Formula; Space group; Case; Method; Remark; Result
MgAlInSnO6; R3; -; GGA-PBEsol; -; formation enthalpy -2.23 eV atom⁻¹
strontium nickel copper silicide SrNiCuSi; P-6m2; (11-20) face, 8.1 Å film; HSE06 hybrid DFT; -; electron work function 3.37 eV
Sn2Ge2S3Se5; Pm; sheet, 1 layer; HSEsol; doubtful; E_vac − E_CBM 5.54 eV
Sr4Mg4Ga3Sn; Pm; -; r2SCAN meta-GGA; -; "theoretical density 3.855 g/cm3; average nearest-neighbor distance 3.044 Å; a 8.040 Å; unit-cell edge length b 4.785 Å; unit-cell parameter c 8.685 Å; conventional-cell β 90.60 degrees"